Calculated properties

Q: What does PET-OMAD-S (machine-learned potential) give for Mg2YIn3 [Cmmm]?
A: The heat of formation is -0.34 eV atom⁻¹.

Task: estimate the LDA result for Sr₂CdGe₂OS₆ [P4̄2₁m] (remark: doubtful: it includes the strain energy of another functional's geometry).
Answer: heat of formation -1.34 eV atom⁻¹

Q: What does PBEsol give for La4Pd4ZnSn3 [Pm]?
A: The heat of formation is -0.86 eV atom⁻¹.

Task: estimate the PBEsol result for Ag6GeSO8 [I41/amd].
Answer: heat of formation -0.75 eV atom⁻¹

Q: What does rev-vdW-DF2 give for In2CoNiSb2 [R3m] (remark: doubtful: it includes the strain energy of another functional's geometry)?
A: The heat of formation is -0.09 eV atom⁻¹.

Task: estimate the r2SCAN result for a two-dimensional (2D) nanosheet of GaAlSeS [P3m1] (1 ML) (remark: doubtful: it includes the strain energy of another functional's geometry).
Answer: heat of formation -0.85 eV atom⁻¹

Task: estimate the r2SCAN result for Co₂Pd₃Ni₂ [R3m].
Answer: heat of formation 0.07 eV atom⁻¹

Q: What does LDA give for NbW₂SSe₅ [Cm] (remark: doubtful: it includes the strain energy of another functional's geometry)?
A: The heat of formation is -0.77 eV atom⁻¹.

Q: What does PET-OMat-S (machine-learned potential) give for Cd₄Au₄In₃Sn [P4̄3m]?
A: The heat of formation is -0.22 eV atom⁻¹.

Task: estimate the r2SCAN result for AlIn₅Sb₆ [P31m].
Answer: heat of formation -0.23 eV atom⁻¹

Q: What does r2SCAN give for CrFePd₃Pt₃ [Amm2]?
A: The heat of formation is -0.24 eV atom⁻¹.

Task: estimate the r2SCAN result for TiCuGeSi [P4/nmm].
Answer: heat of formation -0.39 eV atom⁻¹

Q: What does rVV10 give for a sheet of ZrTi2Sn2Se10 [C2/m] (1 layer)?
A: The heat of formation is -0.68 eV atom⁻¹.

Task: estimate the PET-OMat-S (machine-learned potential) result for Ti₆VCrMn₈ [I4/mmm].
Answer: heat of formation -0.27 eV atom⁻¹

Task: estimate the BEEF-vdW result for Ta₃W₂C₅ [Immm] (remark: doubtful: it includes the strain energy of another functional's geometry).
Answer: heat of formation -0.27 eV atom⁻¹

Q: What does SevenNet-l3i5 (machine-learned potential) give for Cs₂AlH₄F [P4/mmm]?
A: The heat of formation is -0.78 eV atom⁻¹.

Q: What does HSE06 give for La₂O₃ (lanthanum sesquioxide) [Pnma]?
A: The heat of formation is -3.50 eV atom⁻¹.
Experiment gives La2O3 (P-3m1) a formation enthalpy of -1796 kJ/mol.

Task: estimate the PBEsol result for CdHgS₂ [P4̄m2].
Answer: heat of formation -0.42 eV atom⁻¹

Task: estimate the PET-OMat-S (machine-learned potential) result for a two-dimensional (2D) nanosheet of 1T-hafnium(IV) telluride (1 ML) (remark: doubtful: it includes the strain energy of another functional's geometry).
Answer: heat of formation -0.83 eV atom⁻¹

Q: What does PBEsol give for MnCoFe6Ni16 [Cmmm]?
A: The heat of formation is -0.05 eV atom⁻¹.

Q: What does SevenNet-l3i5 (machine-learned potential) give for CsKIn₂F₆ [R3]?
A: The heat of formation is -2.56 eV atom⁻¹.

Task: estimate the SevenNet-0 (machine-learned potential) result for Ir₈Ni [I4/mmm].
Answer: heat of formation 0.01 eV atom⁻¹

Q: What does r2SCAN+D3(BJ) give for SrCa₃Pd₄Cu₂Ge₆ [Cm] (remark: doubtful: it includes the strain energy of another functional's geometry)?
A: The heat of formation is -0.64 eV atom⁻¹.

Task: estimate the HSE06 result for GaIn₄BP₆ [Cm].
Answer: heat of formation -0.18 eV atom⁻¹

Q: What does LDA give for RuCo₂Ni [P4/mmm] (remark: doubtful: it includes the strain energy of another functional's geometry)?
A: The heat of formation is 0.21 eV atom⁻¹.

Task: estimate the r2SCAN result for Cu₄SiGeS₆ [P1].
Answer: heat of formation -0.49 eV atom⁻¹

Q: What does SevenNet-0 (machine-learned potential) give for a sheet of GeSbTe3 [P21/m] (1 layer) (remark: doubtful: it includes the strain energy of another functional's geometry)?
A: The heat of formation is -0.13 eV atom⁻¹.

Q: What does PET-MAD-S 1.6 (machine-learned potential) give for Ba₃CaSn₂Sb₄ [C2]?
A: The heat of formation is -0.90 eV atom⁻¹.

Task: estimate the SCAN+rVV10 result for Al₃Ga₅As₇Sb [Pm] (remark: doubtful: it includes the strain energy of another functional's geometry).
Answer: heat of formation -0.37 eV atom⁻¹

Q: What does PBEsol give for Ge₃N₄ (trigermanium tetranitride) [I4̄3d]?
A: The heat of formation is -0.15 eV atom⁻¹.
Experimentally, Ge3N4 (phase not stated) has a formation enthalpy of -15.1 kcal/mol (298 K).

Q: What does r2SCAN give for Co₂NiCu [P3m1]?
A: The heat of formation is 0.04 eV atom⁻¹.

Q: What does PBEsol give for Nb₆ZrV₂Cr₃ [Cmmm]?
A: The heat of formation is 0.11 eV atom⁻¹.